rMS-RPBEl run on orthorhombic Y₂Pt₃PdGa₄ [C222, No. 21] finished: DOS within ~0.4 eV of EF = 0.517 states/eV per atom
LDA run on monoclinic Cu₂ZrS₃ [P2₁/m, No. 11], nanosheet, number of layers: 2 (remark: doubtful: the cells may differ in a second way, such as a distortion that only some of them made, so their differences needn't come from the stated change) finished: ionization potential = 5.40 eV
HSE06 run on W₂S₃Te, Nb substituting for W (next to 5 S and 1 Te) in a sheet, substituted fraction x = 1/12 (remark: doubtful: the k-mesh, or the interpolation on it, may be too coarse) finished: WF = 5.81 eV
HSE06 run on Mg2Si [P-62m], (10-10) surface, 18.2 Å film finished: DOS within ~0.2 eV of EF = 0.146 states/eV per atom
rMS-RPBEl run on Cd3ZnSe4 [P-43m] finished: calculated max. energy gap near EF = 1.014 eV, calculated energy separation between the highest filled and lowest empty states = 1.014 eV
HSEsol run on (1 1 0)-oriented monoclinic VInF₃ surface [C2/m, No. 12], 11.1 Å thick finished: magnetic moment per atom = 0.49 Bohr magnetons per atom
r2SCAN run on (0 1 0)-oriented orthorhombic Nb₂Sn₃ surface [Cmce, No. 64], 10.1 Å thick finished: calculated band gap Eg = 0.00 eV
rMS-RPBEl run on hexagonal CeCuAl [P-62m, No. 189] (remark: doubtful) finished: formation energy from the elements = -0.32 eV atom⁻¹
PBEsol+DMFT run on tetragonal Ti₃V₃C₅N [P4/mmm, No. 123], neutral C monovacancy (site 1 of 3), 48-atom supercell finished: maximum dynamically screened moment of a d shell in the paramagnetic state = 0.451 μ_B, max. instantaneous d moment = 1.778 μ_B
r2SCAN run on CoNi₂, (001)-oriented film, ~12 Å slab cut parallel to {111} of the cubic parent structure, with Cu occupying the outermost Ni sites finished: magnetic moment per atom = 0.92 Bohr magnetons per atom
HSE06 run on Ca5Ge3H [I4/mcm] finished: DOS within ~0.4 eV of EF = 0.415 states/eV per atom
r2SCAN run on monoclinic K₂PbSeTe [P2₁/m, No. 11] finished: directionally averaged hole effective mass (harmonic mean) = 0.706 m_0
PBEsol+SOC run on Mg3V2O8 [Cmce], Fe substituting for Mg (site 2 of 2), 1 in 6 finished: total magnetization of the cell = 3.998 μ_B, largest local magnetic moment (spin contribution) = 3.464 μ_B, highest atom-resolved orbital moment mL in absolute value = 0.125 μ_B
PBEsol run on (1 0 0)-oriented orthorhombic SrZnGa₂Sn surface [Imm2, No. 44], 8.9 Å thick finished: surface energy γ = 0.67 J m-2
HISS run on trigonal BaLaAl₂Ge₂ [P-3m1, No. 164], neutral La monovacancy, 54-atom supercell finished: DOS within ~0.4 eV of EF = 0.370 states/eV per atom
HSE06 run on (1 1 0)-oriented cubic RhPdZnGa surface [F-43m, No. 216], 17.0 Å thick finished: WF = 4.86 eV
HSE06+D3 run on hexagonal ZrSe₂ [P6₃mc, No. 186], nanosheet, number of layers: 2 finished: cleavage energy Ecl = 0.24 J m-2
HSE06 run on monoclinic Ag₅Al₇ [P2/m, No. 10], neutral Ag monovacancy (next to 6 Ag and 6 Al), 24-atom supercell finished: DOS within ~0.4 eV of EF = 0.312 states/eV per atom
PET-OMAD-S (machine-learned potential) run on (0 0 1)-oriented tetragonal ZrTiN₂ surface [I4₁/amd, No. 141], 4.4 Å thick finished: surface energy γ = 1.38 J m-2
LDA run on tetragonal Sc₇BiO₄S₈ [I4mm, No. 107] finished: DOS within ~0.4 eV of EF = 0.181 states/eV per atom
HSE06 run on (0 1 0)-oriented monoclinic La₂YScO₆ surface [P2₁/c, No. 14], 5.9 Å thick finished: ionization potential = 6.15 eV
HSE06 run on Rb3NbSe3Te [R3m], neutral Nb vacancy, 32-atom cell finished: mean outward relaxation of the nearest neighbours around the defect = -0.499 Å, max. displacement of host atoms = 2.405 Å
r2SCAN run on BaAg2O2 [I41/amd] finished: strong-absorption onset (α = 10 μm⁻¹) = 2.763 eV, R(589 nm) = 19.70 %, n at 589 nm = 2.596, absorption index k at 589 nm = 0.001, n at 193 nm = 1.735, absorption index k at 193 nm = 1.097
r2SCAN+SOC run on hexagonal Hf₅Ge₃ [P6₃/mcm, No. 193] finished: DOS within ~0.4 eV of EF = 0.477 states/eV per atom